NiCu3Al (I4mm), at 5 GPa
functional: HSE06
cell volume per atom: 12 Å³/atom

cubic ScTaMoIr (F-43m, cubic)
functional: PET-OMat-S (machine-learned potential)
cell volume per atom: 17 Å³/atom

La4RhAg3 (Pmm2), -1.5% biaxial strain in the (100) plane
functional: PET-OMat-S (machine-learned potential)
cell volume per atom: 28 Å³/atom

tetragonal ordered LaPd2Ga0.5Al1.5 (P-4m2, tetragonal), -2.4% axial strain in the [001] direction
functional: r2SCAN+SOC
cell volume per atom: 20 Å³/atom